Calculated properties

| Crystal | Case | Method | Remark | Segregation energy from a substitutional site in bulk TiSi2 (negative if bound) [eV] |
|---|---|---|---|---|
| B substituting for Si at the coincidence interface of C54 TiSi2(001) with bcc Ta(110) | substituting on the most open Si site, one solute atom per 1.18 nm², matched at 6:15 surface cells, rotated by 10.7°, Ta strained by 1.6% and 0.2%, with a the shortest axis and c the longest | r2SCAN | not checked against measurements; an idealized interface, with no sites tried inside the Ta; may depend strongly on the coverage | -0.25 |